Simulation summary

Pb2ZrTiO6 (space group P4mm), -2.4% biaxial strain in the (001) plane; LDA; computed E<sub>g</sub>^dir 2.309 eV
HgMg7S6Te2 (space group P3m1); SevenNet-0 (machine-learned potential); E<sub>f</sub> -1.09 eV per atom
Ta2WMoC4 (space group Amm2), +3% biaxial strain in the (010) plane; r2SCAN+SOC; DOS within ~0.2 eV of E<sub>F</sub> 0.590 states/eV per atom
tetragonal ZrOS (space group P4/nmm), +1.5% biaxial strain in the (001) plane, other dimensions held; GW (G₀W₀@PBE); computed E<sub>g</sub>^dir 1.778 eV
NbTiBa2O6 (space group P4/mmm), keeping the Ba2HfNbO6 lattice; GGA-PBEsol; avg. NN distance r<sub>NN</sub> 2.214 Å; mean Ti-site bond distance (CN = 6) 2.068 Å
cubic Mg<sub>4</sub>SnSiO<sub>8</sub> (space group F-43m, cubic); optB88-vdW; Poisson's ratio (Voigt–Reuss–Hill average) 0.273; longitudinal sound speed in the polycrystalline material 7.915 km s⁻¹; transverse elastic wave velocity in the polycrystal 4.426 km s⁻¹; Debye temperature (elastic) 663.5 K
trigonal Sc<sub>2</sub>Ge<sub>2</sub>Te<sub>5</sub> (space group P-3m1, trigonal); LDA; elastic stiffness constant C<sub>13</sub> 21.78 GPa; elastic stiffness constant C<sub>33</sub> 61.76 GPa; elastic stiffness constant C<sub>44</sub> 19.96 GPa
CdZn2Te3 (space group P3m1), -1% uniaxial strain along [1-100]; GGA-PBE (remark: without LO-TO splitting); maximum zone-center phonon frequency (no LO-TO splitting) 177 1/cm
monoclinic Al<sub>6</sub>S<sub>7</sub> (space group P2<sub>1</sub>/m, monoclinic); LDA (remark: doubtful: it includes the strain energy of another functional's geometry); E<sub>f</sub> -0.98 eV per atom
ordered InSe<sub>0.5</sub>S<sub>0.5</sub>, free-standing 2D crystal; r²SCAN; lowest zone-center optical phonon frequency (negative if imaginary) 72.47 1/cm
hexagonal HfTe<sub>2</sub> (space group P6<sub>3</sub>mc, hexagonal); LDA; DOS within ~0.2 eV of E<sub>F</sub> 0.319 states/eV per atom
cubic Sn<sub>3</sub>N<sub>4</sub> (space group I-43d, cubic); PBE+D3(BJ); E<sub>f</sub> 0.15 eV per atom